DFT (r2SCAN) gives W substituting for Ni at the Σ5 (210)[001] symmetric tilt grain boundary in CsCl-type NiAl (substituting on the most open Ni site, one solute atom per 0.73 nm²) (remark: not checked against measurements) an E_seg relative to a substitutional site in bulk NiAl (negative if bound) of -0.12 eV.
DFT (r2SCAN) predicts that Ru substitution for Ni at the coincidence-lattice interface between NiAl(110) and O-terminated α-quartz SiO2(0001) (solute occupying an Ni site 3.1 Å from the interface plane, one per 1.74 nm², surface cells matched 15:8, rotated by 30°, SiO2 strained 2.9% and 0.8%) (remark: not checked against measurements; an idealized interface, with no sites tried inside the SiO2; the partner has distorted) has an E_seg relative to a substitutional site in bulk NiAl (negative if bound) of -0.20 eV.
DFT (r2SCAN) gives Ru substituting for Ni at the coincidence interface of NiAl(110) with bcc Ta(110) (one solute atom per 0.70 nm², matched at 2:3 surface cells, rotated by 0°, Ta strained by 0.1% and 0.1%) (remark: not checked against measurements; an idealized interface, with no sites tried inside the Ta) a ΔE_seg for the lowest-energy segregation site, bulk NiAl substitutional reference (negative = attractive) of -0.17 eV.